First-principles data

When the first transition state in the aqueous cleavage of the In-O bond of In(OH)2(H2O)-OSi(OH)3 (a cluster model of a silicate of In) by HF2⁻ (3 further explicit waters, etchant at 1 mol/L, a path on which the metal first binds the new group; at this point: In-F forms) is calculated with B3LYP-D4/C-PCM, the In-O distance (bond to the leaving group) is 2.091 Å, the magnitude of the imaginary frequency is 96 cm-1, the In-F distance (forming bond) is 2.639 Å and the angle between the forming bond and the bond to the leaving group is 82 degrees.
We ran B3LYP-D4/C-PCM on the first TS of the aqueous InCl2(H2O)-OIn(OH)2(H2O) + HCl reaction (In-O bond breaking, cluster model of In2O3) (3 further explicit waters, etchant at 1 mol/L, its parts already together, a path on which the metal first binds the new group; at this point: In-Cl forms) and found that its In-O distance (bond to the leaving group) is 2.152 Å, its magnitude of the imaginary frequency is 69 cm-1, its In-Cl distance (forming bond) is 3.146 Å and its angle between the forming bond and the bond to the leaving group is 77 degrees.